DFT results

Task: estimate the DFT-HSE06 result for Cs4IrO4 [C2/m] (remark: doubtful: the run may have ended in a false, metastable or unconverged electronic or spin state).
Answer: theoretical Eg 1.5 eV